{"compound": "low-density amorphous structure of InGaZnO₄ at 4.75 grams per cubic centimetre", "system": "O atom (bonded to 2 Ga and 1 Zn; 3.15 Å from the defect) at interstitial H (charge +1; as a hydroxyl; nearest metals Ga at 2.4 Å, In at 2.7 Å, Ga at 3.3 Å, Zn at 3.5 Å and Ga at 3.7 Å)", "method": "r²SCAN", "remark": "not checked against measurements; a learned potential made the glass; without the cell's charged background, about 0.2 eV higher per unit of positive charge; with the core hole its sign may differ", "initial-state O 1s binding-energy shift (relative to its element's mean in the defect-free film) [eV]": 0.19, "initial-state O 1s binding-energy shift (relative to the same atom without the defect) [eV]": -0.05}
{"compound": "amorphous indium gallium zinc oxide with an atomic ratio of In:Ga:Zn = 4:2:3", "system": "O atom (bonded to 2 In and 2 Ga; 3.52 Å from the defect) at an O vacancy holding two H (charge +2; as one H on metal and a hydroxyl; the missing O was bonded to 3 In and 1 Zn; nearest metals In at 2.0 Å, Zn at 2.1 Å, In at 2.3 Å, In at 2.7 Å and Ga at 3.1 Å)", "method": "r²SCAN", "remark": "not checked against measurements; a learned potential made the glass; without the cell's charged background, about 0.2 eV higher per unit of positive charge; with the core hole its sign may differ", "initial-state O 1s binding-energy shift (relative to its element's mean in the defect-free film) [eV]": 0.90, "initial-state O 1s binding-energy shift (relative to the same atom without the defect) [eV]": 0.08}
{"compound": "amorphous indium gallium zinc oxide with an atomic ratio of In:Ga:Zn = 1:3:2", "system": "O atom (bonded to 1 In, 1 Ga and 1 Zn; 3.84 Å from the defect) at an O vacancy (charge +2; the missing O was bonded to 1 In, 1 Ga and 1 Zn; nearest metals Zn at 1.7 Å, Ga at 2.0 Å, In at 2.3 Å, Ga at 2.6 Å and Ga at 2.8 Å)", "method": "r²SCAN", "remark": "not checked against measurements; a learned potential made the glass; without the cell's charged background, about 0.2 eV higher per unit of positive charge; with the core hole its sign may differ", "initial-state O 1s binding-energy shift (relative to its element's mean in the defect-free film) [eV]": 0.54, "initial-state O 1s binding-energy shift (relative to the same atom without the defect) [eV]": 0.81}